Within HSE06 on r²SCAN+rVV10 geometries, polar orthorhombic (Pca21) HfO2 with Sr on 6.25% of the cation sites and compensating vacancies on 3.12% of the O sites ((111) film at +2% biaxial strain, one quasi-random Hf30Sr2O62 cell, uniform polarization reversal through the tetragonal structure) (remark: not checked against measurements; the polar phase is strongly distorted; the tetragonal structure is distorted; the reversed state isn't stable) is found to have a barrier to reach the tetragonal phase of 15.8 meV per formula unit. polar orthorhombic (Pca21) Hf0.75Zr0.25O2 with Al on 12.5% of the cation sites and compensating vacancies on 3.12% of the O sites (zero external stress, single Hf21Zr7Al4O62 SQS cell, concerted ferroelectric switching via tetragonal geometry) was studied in r²SCAN+rVV10 (remark: not checked against measurements; the tetragonal structure is distorted; the reversed state isn't stable), where its barrier to reach the tetragonal phase equals 13.5 meV per formula unit.